Computed values

IrAl3 (P63/mmc), free-standing (0001) slab, 0.77 nm thick,, conduction along [1-100] at 300 K, slab of 6 atomic layers cleaved to leave Al 1.32 Å above the underlying Al/Ir plane on each face / r2SCAN (remark: not checked against measurements; magnetic here, unlike the bulk, perhaps spuriously; another spin state competes) / width-normalized ballistic conductance 5.57 G₀/nm / conductance per unit cross-section in the ballistic limit 0.558 ×10¹⁵ S/m² / conductance per unit cross section relative to bulk in the ballistic limit 2.38 / bulk-normalized conductivity (CRTA, same τ as bulk) 2.68 / percentage of ballistic conductance from the spin channel that dominates transport 50 %
(2×1)-reconstructed germanium (100) surface with one chlorine atom bonded to each dimer atom, recoil ejection of GeCl from the surface, 1.28 nm² cell at 0 K, GeCl group kicked as a whole at 25° from the outward normal and a random open azimuth, 3 Ge-Ge bonds to the surface, its Ge 2.03 Å below the highest atom / PBEsol on r²SCAN geometries (remark: the same calculation in r2SCAN missed its lab check on differences between elements' cohesive energies) / rigid separation energy of neutral GeCl from the surface (no atoms relaxed) 4.69 eV
interstitial K in amorphous W2C, largest-void insertion with ionic relaxation, mean of the per-site values / PBEsol on r²SCAN geometries (remark: not checked against measurements; a learned potential made the glass; an estimate, as the glass settled further at some sites) / solution energy referenced to bulk K 5.22 eV
W on Si's site near the interface of pseudomorphic Si0.75Ge0.25 on Si(001), Si side of interface 1, 2.0 Å in, site bound to 4 Si / TASK (remark: one site in one model) / Fermi level position above the Si0.75Ge0.25 VBM where the stable charge state changes between 0 and -1 0.75 eV
thermal ALD of Ir on Ir(100) from Ir(EtCp)(chd), then O2, doses: 10 Pa for 2 s then 100 Pa for 10 s, with 5 s purges, chd: 1,3-cyclohexadiene / a mean-field microkinetic model on optB88-vdW//rev-vdW-DF2 (worse than guessing on published processes) (remark: this model missed its lab check; the model has no sink for the precursor's carbon, so any that stays limits growth) / minimum temperature of the ALD window, scanned from 50 to 400 °C 150 °C
(0001)-oriented α-Al2O3 with its surface hydroxylated to 15.3 bridging OH per nm², C atom (in a molecule with no bond to the surface; bonded to N and 2 C; C-N 1.37 Å, C-C 1.40 to 1.41 Å) of intact adsorbed benzotriazole, surface coverage 0.73 nm⁻² / r²SCAN ΔSCF on r²SCAN+rVV10 geometries (remark: its lab check passed, but had no case like this) / C 1s core-level binding energy (CLBE, from the surface's pre-adsorption vacuum level, aligned to one measured peak) 290.05 eV
amorphous SiO2 with a surface OH density of 4.1 nm⁻², etch step (*O)3SiF + SF4(g) → (*O)2SiF2 + *OSF3 (SF4 breaking the Si-O back bond), 1.45 nm² slab cell, reaction at the Si with starting bonds of 1.58 Å to F and 1.60, 1.61 and 1.63 Å to O, of which the 1.60 Å one is cleaved / r²SCAN+rVV10 (remark: not checked against measurements; one patch of a glass that a learned potential made; one site of one small amorphous model; the reference surface relaxed to a lower form; the surface is metastable, as it has a lower form) / product energy relative to the separated reactants at the best site found -1.71 eV
aqueous conversion of [Sn(C2H7NO)(OH)(H2O)]⁺ (seesaw, singlet, ligand bound by 1 alcohol OH and 1 amine N, protonated at coordinated alcohol O) to [Sn(C2H6NO)(H2O)2]⁺ (seesaw, singlet, ligand bound by 1 alcohol O and 1 amine N), balanced by liquid water; ligand, in any protonation state: ethanolamine / ωB97M-V/SMD//B3LYP-D4 with 12 explicit outer waters and a learned potential's vibrations (remark: not checked against measurements; unsure by about 10 kJ/mol) / ΔG°(25 °C) 14.0 kJ/mol
zincblende SiGe, Tc substituting for Si (TcSi), an ordered alloy, charge 0, spin 1/2, about D2d symmetry, nucleus: Si with 4 Ge at 2.40 Å, 7.85 Å from the atom with the most spin, mean of 8 alike / r²SCAN on HSE06 geometries / Voronoi spin population of the atom -0.001 electrons
4H-silicon carbide (P63mc), Al-Mg pair (AlSi–MgSi), 4H polytype, charge 0, spin 3/2, on the hexagonal site of Si and the quasi-cubic site of Si, about Cs symmetry, nucleus: C with 3 Si at 1.86 Å and 1 Mg at 2.13 Å, 3.42 Å from the atom with the most spin, mean of 2 alike / PBEsol on HSE06 geometries / A_iso(¹³C) 7.44 MHz / dipolar part of the ¹³C hyperfine interaction, (A∥ − A_iso)/2 9.60 MHz / Voronoi spin population of the atom 0.329 electrons
bare Al(111), ordered monolayer of the thiol C2H6S (R-SH → RS* + ½ H2, R = ethyl), 4.15 molecules per nm², 2 per cell / rev-vdW-DF2 (remark: this kind of calculation missed its lab check) / d_SAM (top uncoated-surface atom to top adsorbate atom, excl. H) 4.3 Å
InAl3P4 (P-43m), Bi on Al's site, an ordered alloy / HSE06 / zero-phonon line for electron capture in charge state +1 1.25 eV / dFC (electron capture, initial charge state +1) 0.20 eV / average phonon energy for electron capture in charge state +1 42 meV / HR factor S, lower limit (e⁻ capture, charge state +1) 4.7 / classical barrier for nonradiative electron capture in the +1 charge state 1.39 eV / free-to-bound emission peak (radiative electron capture, initial q = +1) 1.05 eV
5-fold site of α-AlF3(01-12), reaction Al* + 3 F* + 3 iPrOH(g) → Al vacancy + Al(OiPr)3(g) + 3 HF(g) at a top Al atom (originally bonded to 5 F), simulation cell with a 1.92 nm² cross-section parallel to the surface / RPBE//r²SCAN+rVV10 (remark: r2SCAN+rVV10 missed its lab check on which materials etch) / overall reaction energy per atom removed 4.99 eV
the product complex of the gas-phase protolysis PtF6 + HBr → PtBrF5 + HF, triplet / PBE0-D3(BJ)//ωB97X-D3(BJ) (remark: not checked against measurements; strong spin-orbit coupling is left out) / relative enthalpy at 298 K (vs. separated reactants) -165.9 kJ/mol
the reaction CH4* → CH3* + H* on Al/Co-terminated CoAl(110) precovered with 6.6 Al(CH3) per nm², 0.91 nm² cell / rev-vdW-DF2 (remark: not checked against measurements; the layer rearranges into a higher form than its reference, and a lower one may exist) / ΔE_rxn (species adsorbed separately) 0.76 eV
TiAlN2 (I41/amd), Ar trapped at a vacancy of Ti / RPBE on rescaled r²SCAN geometries (remark: not checked against measurements; the small cell strains the interstitial, raising its energy; the lone vacancy reconstructs, with one Al atom moved from its own site to a site of Ti) / log10 of the vacancy-to-host-atom ratio at which half of the argon is trapped at 100 °C -65.2 / log10 of the vacancy-to-host-atom ratio at which half of the argon is trapped at 400 °C -36.1 / log10 of the vacancy-to-host-atom ratio at which half of the argon is trapped at 800 °C -22.6